Computed values

compound	system	method	remark	net spin on the atom (in its Voronoi cell) [electrons]
sapphire (alumina)	Si–H defect pair (Si_Al–Hᵢ), charge +1, spin 1/2, about C1 symmetry, nucleus: Si with 6 O at 1.76 to 1.88 Å, part of the defect, 3.61 Å from the atom with the most spin	DD-PBE0 on HSE06 geometries	this charge is never the stable one	0.003